Calculated properties

r2SCAN meta-GGA predicts that a Si-for-P substitution (site 5 of 5) in ordered Ga₀.₆₂₅Al₀.₃₇₅P₀.₆₂₅As₀.₃₇₅ in Pm (1 in 10) has an a-axis lattice constant of 7.957 Å, a b of 3.893 Å, a lattice parameter c of 11.21 Å, an average bond length at the dopant site (4 nearest neighbors) of 2.386 Å and a ΔV/V (per-atom volumes) of 0.455 %.